Computed values

| Formula | Space group | System | Method | Remark | Result |
|---|---|---|---|---|---|
| NaYbS2 | R-3m, #166 | neutral vacant Yb site, cell size N_atoms = 28 | PBEsol | doubtful; 4f moments left out | net magnetic moment of the simulation cell (spin only) 2.465 Bohr magnetons; max. atomic spin moment ms 0.192 Bohr magnetons |
| Sr2ZrTiO6 | I4/m, #87 | - | PET-OMAD-S (machine-learned potential) | - | atomic volume 12.7 Å3/atom |
| PdZnAl | - | (110) film, about 8 Å thick, with Hg for the outermost Zn | optB86b-vdW | - | DOS near EF (about ±0.2 eV) 0.458 states/eV per atom |
| In6SbAs2P3 | P31m, #157 | (10-10) facet, 19.5 Å thick film | PBEsol | - | IP 4.79 eV |
| SrHfRu4Si4 | C2/m, #12 | - | optB88-vdW | - | DOS near EF (about ±0.2 eV) 0.472 states/eV per atom |
| HfSnS2Se2 | C2/m, #12 | - | PBE+D3(BJ) | - | unit-cell edge length a 13.57 angstrom; b-axis lattice constant 3.679 angstrom; length of lattice vector c 6.476 angstrom; calculated density 6.028 g/cm^3; mean nearest-neighbour distance 2.605 angstrom; lattice parameter β (conventional cell) 117.8 deg |
| calcium tungstate | I4_1/a, #88 | (0 0 1) facet, 5.8 Å thick film | SCAN | - | EA 3.26 eV |
| BiSbS3 | Cm, #8 | - | r2SCAN | - | hole effective mass (harmonic mean over directions) 2.083 m_e |
| Mg2Zn2SnGe3O12 | R3 | - | rigid-ion Morse (force field) | - | B0 177 GPa |
| cobalt disilicide | - | (111)-oriented film, around 12 Å in thickness | WC | - | DOS near EF (about ±0.2 eV) 0.535 states/eV per atom |
| Cs2SnGeBr3Cl3 | Pmmm | - | PET-OMat-S (machine-learned potential) | - | B0 23 GPa |
| FeCoNi | - | (100)-oriented film, ~12 Å thick ({0001} of the parent hexagonal lattice), outermost Co replaced by Rh | LDA | - | mean nearest-neighbour distance 2.401 angstrom; z_max − z_min of the atomic positions 10.06 angstrom; distance from a substituent to the closest unsubstituted atom of the slab 2.419 angstrom |
| WMoO6 | Pmc2_1, #26 | - | LAK | - | CBM effective mass 0.84 m_e |
| Ni2GeSi | - | (100)-oriented film, t ≈ 9 Å, outermost Ge atoms replaced with V | PBEsol | - | total magnetic moment per atom 0.25 μB/atom |
| Cd2MgZnS3Te | Pm | - | PBEsol | - | B0 56 GPa |
| Cs2SnPbCl6 | P4/mmm, #123 | - | PBE+D3(BJ) | doubtful: it includes the strain energy of another functional's geometry | ΔE_mix vs. Pm-3m CsPbCl3 and Pm-3m CsSnCl3 1.107 meV per atom |